Computed values

BaFe2Si2O7 in P2_1/c, no. 14
functional: r²SCAN+U
electron occupation of the 2p subshell per oxygen atom: 5.2
occupied O 2p band center relative to the valence band maximum: -4.39 eV

InAlN2 in Pna2_1, no. 33
functional: r²SCAN
bulk modulus divided by modulus of rigidity: 1.94
vl: 7.28 km s⁻¹
shear sound velocity: 4.02 km s⁻¹
vm: 4.48 km s⁻¹
θD: 572 K
minimum lattice contribution to the thermal conductivity: 1.6 W m⁻¹ K⁻¹

Ag6Sn in R-3m, no. 166
functional: r²SCAN
atomic volume: 18 Å³/atom

Ho4Ni2InGe4 in C2/m, no. 12
functional: r²SCAN
remark: metallic, and in good metals electrons carry most of the heat
bulk modulus divided by modulus of rigidity: 1.57
vl: 4.46 km s⁻¹
shear sound velocity: 2.62 km s⁻¹
vm: 2.90 km s⁻¹
θD: 321 K
minimum lattice contribution to the thermal conductivity: 0.75 W m⁻¹ K⁻¹